Computed values

At the r2SCAN+rVV10 level, Rb2USe2Br2 [No. 139] shows a formation energy from the elements of -1.72 eV per atom.
According to r2SCAN, La5Zn5Ga2 [No. 12] has a formation energy from the elements of -0.39 eV per atom.
At the r2SCAN level, Sc5Ag2 [No. 72] shows a formation energy from the elements of -0.10 eV per atom.
According to r2SCAN+rVV10, Lu(NH3)Br3 [No. 2] has a formation energy from the elements of -1.29 eV per atom.
At the r2SCAN+rVV10 level, PtPoBr2 [No. 11] shows a formation energy from the elements of -0.42 eV per atom.
According to r2SCAN, Sc2Pt4GeSi [Amm2] has a formation energy from the elements of -1.13 eV per atom.
According to r2SCAN+rVV10, Sr3GeO [No. 74] has a formation energy from the elements of -1.64 eV per atom.
According to r2SCAN, Sr2Pt4InAl3 [P-4m2] has a formation energy from the elements of -0.99 eV per atom.
At the r2SCAN+rVV10 level, Y5PSe5 [No. 12] shows a formation energy from the elements of -2.15 eV per atom.
According to r2SCAN+rVV10, LiBaLuSe3 [No. 63] has a formation energy from the elements of -2.09 eV per atom.
At the r2SCAN level, Ti3InO [No. 63] shows a formation energy from the elements of -1.27 eV per atom.
At the r2SCAN level, KLiBeS2 [No. 119] shows a formation energy from the elements of -1.33 eV per atom.